crystal  functional  energy relative to the starting structure [eV]
HfO2: polar orthorhombic HfO2 with 1 Sr and 2 H added, and 1 Hf and 1 O removed, in charge state +1, structure fc1ed7  Ours   (PBEsol)  0.52
C: diamond with 1 C and 3 H added, in charge state +1, structure c6eec4  Ours   (PBEsol)  -2.46
configuration 574523 of the GaN (10−10) face with 4 magnesium atom(s) added and 3 gallium atom(s) removed  Ours   (PBEsol)  -0.06
SiC: 4H-SiC with 3 C added, in charge state +1, structure 86a50b  Ours   (PBEsol)  -4.27
Ge: the Ge(001) surface with 3 O and 1 P added, structure 2a9f49  r²SCAN  -0.49
Si: silicon with 1 F, 3 Si and 1 H added, in charge state +2, structure efa37b  Ours   (PBEsol)  0.54
Ru: the Ru(0001) surface with 2 C and 2 O added, structure d13577  Ours   (PBEsol)  -0.46
SiO2: α-quartz with 3 O added, in charge state −2, structure 07cc50  r²SCAN  -1.19
GaAs: GaAs with 2 N and 1 H added, and 2 As and 1 Ga removed, in charge state −2, structure c22bdf  Ours   (PBEsol)  0.60
monoclinic ZrO₂ supercell with 3 extra C, 1 extra H and 2 missing O (net charge +1, model 879401)  Ours   (PBEsol)  -0.01
Al2O3: the α-Al2O3(0001) surface with 2 F, 2 O and 2 H added, structure 9fb915  Ours   (PBEsol)  -5.15
MoS2: monolayer MoS2 with 2 C and 1 O added, and 2 S removed, structure e22684  Ours   (PBEsol)  0.03
TiN: the TiN(001) surface with 1 N, 1 O and 2 H added, structure bcee9a  Ours   (PBEsol)  1.94
WSe2: monolayer WSe2 with 2 O and 1 H added, and 1 Se removed, structure e1ad35  r²SCAN  0.56
AlN: AlN with 2 Ge added, and 2 Al and 1 N removed, in charge state +1, structure 4f26b8  Ours   (PBEsol)  -1.28
BN: monolayer hexagonal BN with 1 C, 1 O and 1 H added, and 1 B and 2 N removed, structure 914904  Ours   (PBEsol)  -1.86